Computed values

| Crystal | Space group | Functional | Remark | Result |
|---|---|---|---|---|
| LuAlTa2O8 | Immm | PBEsol | - | mean distance from Lu to its 6 nearest neighbours 2.173 Å |
| Lu2GeSiO7 | Cm, monoclinic | PBE | - | mean distance from Lu to its 6 nearest neighbours 2.227 Å |
| Cs3La2LuS6 | C2/m, monoclinic | PBEsol | - | mean distance from Lu to its 6 nearest neighbours 2.719 Å; mean distance from La to its 6 nearest neighbours 2.879 Å |
| YLuSi2O7 | C2, monoclinic | PBEsol | - | mean distance from Lu to its 6 nearest neighbours 2.213 Å; mean distance from Y to its 6 nearest neighbours 2.262 Å |
| Gd4LuSc3O12 | P-1, triclinic | PBE | - | mean distance from Lu to its 6 nearest neighbours 2.205 Å |
| YLuO3 | R3c | PBE | doubtful | mean distance from Lu to its 6 nearest neighbours 2.238 Å |